Computed values

- Be₃Mn₄Si₃O₁₂S (space group P4̄3n, #218): MS2 spin moment per Mn atom 4.00 Bohr magnetons
- α-MnS (space group Fm-3m): rev-vdW-DF2 spin moment per Mn atom 3.33 Bohr magnetons [measured: ordered moment = 5 μB (α, for Mn, 4.2 K)]
- MnSiO₃ clinopyroxene: B3LYP spin moment per Mn atom 4.21 Bohr magnetons
- Mn₃Al₂Si₃O₁₂ garnet: r2SCAN spin moment per Mn atom 4.32 Bohr magnetons